Computed values

transition-state theory on HSE06-D3(BJ)//r2SCAN+rVV10 run on OH-terminated amorphous SiO2 (4.1 OH nm⁻²), reaction O-[C8H11O2Si]* + MoCl5 → O-MoCl4* + [C8H11O2Si]Cl at a full inhibitor layer of trimethoxy(phenyl)silane (bound by SiPh(OMe)3 + H* → SiC8H11O2* + CH4O; 2.1 per nm²), 1.45 nm² cell, gas at 10 Pa (remark: not checked against measurements; an unconfirmed saddle; one patch of a glass that a learned potential made; the slab has a lower form; with estimated vibrations) finished: log10 of the rate constant of the reaction from the adsorbed state in s⁻¹ (400 °C) = -5.3